Computed values

| Compound | Symmetry | Functional | Volume [Å^3/atom] |
|---|---|---|---|
| TaWTiC3 | R3 | HSE12s | 10.7 |